DFT results

elementary step cyclo[CCHCHCHCHCH]* → cyclo[CCCHCHCHCH]* + H* on the Rh(111) surface by r²SCAN+rVV10//rev-vdW-DF2 (remark: the same calculation in rev-vdW-DF2 missed its lab check; the slab's lower magnetic state isn't used) -> activation barrier relative to the adsorbed reactant 1.14 eV
surface dissociation of OH* to H* + O* on Ir(111) precovered by oxygen (5.8 atoms nm⁻²), 1.03 nm² cell by optB88-vdW//rev-vdW-DF2 (remark: the same calculation in rev-vdW-DF2 missed its lab check on clean surfaces' barriers; the barrier may be too high, as the path starts above the reactants' lowest state) -> activation barrier relative to the adsorbed reactant 1.48 eV, ETS − E(separately adsorbed products) 1.26 eV, change in apparent activation energy relative to the clean surface, both measured from the gas phase 0.48 eV
decomposition of TiI4* to TiI3* + I* over silicon-terminated C54 TiSi2(111) with additional preadsorbed silicon (8.8 atoms/nm²), 1.36 nm² cell by rev-vdW-DF2 (remark: this method missed its lab check on clean surfaces' barriers) -> activation barrier relative to the adsorbed reactant 0.17 eV, ETS − E(gas-phase reactant) -0.76 eV
reaction C2H6* → 2 CH3* on Al-terminated θ-CuAl2(001) by optB88-vdW//rev-vdW-DF2 (remark: the same calculation in rev-vdW-DF2 missed its lab check) -> activation barrier relative to the adsorbed reactant 2.76 eV, ETS − E(gas-phase reactant) 2.51 eV
1,3-cyclohexadiene dissociation (C6H8* → cyclo-CH2CHCHCHCHCH* + H*) on W(110), chd: 1,3-cyclohexadiene by optB88-vdW//rev-vdW-DF2 (remark: the same calculation in rev-vdW-DF2 missed its lab check) -> activation barrier relative to the adsorbed reactant 0.22 eV, ETS − E(gas-phase reactant) -2.26 eV
the reaction CH3CH* → CH2CH* + H* on Al-terminated Al3Ti(110) by rev-vdW-DF2 (remark: this method missed its lab check) -> activation barrier relative to the adsorbed reactant 1.09 eV
C2H2(ads) → CHC(ads) + H(ads) on TiSi(210) (Si termination, b < c < a setting) by optB88-vdW//rev-vdW-DF2 (remark: the same calculation in rev-vdW-DF2 missed its lab check) -> activation barrier relative to the adsorbed reactant 1.38 eV, ETS − E(gas-phase reactant) -1.08 eV
the reaction SiCl4* → SiCl3* + Cl* on Si-terminated Mo3Si(110) by RPBE//rev-vdW-DF2 (remark: DFT didn't follow the whole path; the reactant is unbound in this method, so this means little) -> activation barrier relative to the adsorbed reactant 0.62 eV
MoO2Br2* dissociation to MoOBr2* + O* on O/Mo(110) with an initial coverage of 6.2 O atoms/nm², 1.12 nm² cell by rev-vdW-DF2 (remark: this method missed its lab check on clean surfaces' barriers; the layer rearranges into a higher form than its reference, and a lower one may exist; it may split as it lands) -> activation barrier relative to the adsorbed reactant 0.52 eV
the reaction CHCO* → CHC* + O* on Ru(10-15) by r²SCAN+rVV10//rev-vdW-DF2 (remark: the same calculation in rev-vdW-DF2 missed its lab check) -> activation barrier relative to the adsorbed reactant 0.70 eV
AlFI* dissociation to AlI* + F* on the RhAl(110) surface exposing both Al and Rh by rev-vdW-DF2 (remark: this method missed its lab check; a pose with a barely broken bond is lower) -> activation barrier relative to the adsorbed reactant 0.95 eV
surface decomposition of SiH2Cl* to SiH2* + Cl* on the Si termination of tetragonal-phase MoSi2(112) by optB88-vdW//rev-vdW-DF2 (remark: the same calculation in rev-vdW-DF2 missed its lab check; the saddle is mainly another motion than the bond's breaking) -> activation barrier relative to the adsorbed reactant 0.76 eV
dissociation of adsorbed Mo(NH2)Cl into adsorbed Mo(NH)Cl and H on Mo/N-terminated β-Mo2N(001) by r²SCAN+rVV10//rev-vdW-DF2 (remark: the same calculation in rev-vdW-DF2 missed its lab check; the program warned about an electronic state) -> activation barrier relative to the adsorbed reactant 1.21 eV
surface decomposition of SiClOCH3* to SiOCH3* + Cl* on the Si termination of TaSi2(10-12) by RPBE//rev-vdW-DF2 -> activation barrier relative to the adsorbed reactant 0.13 eV
the reaction CH2C(CH2)O* → CH2C(CH)O* + H* on Pt(111) by optB88-vdW//rev-vdW-DF2 (remark: the same calculation in rev-vdW-DF2 missed its lab check) -> activation barrier relative to the adsorbed reactant 1.05 eV
the reaction SiH2OC(CH3)(CHC(CH3)(O))* → acac* + SiH2* on Si-terminated IrSi(011) (axes b < a < c), acac: acetylacetonate by rev-vdW-DF2 (remark: this method missed its lab check; the saddle is mainly another motion than the bond's breaking) -> activation barrier relative to the adsorbed reactant 1.22 eV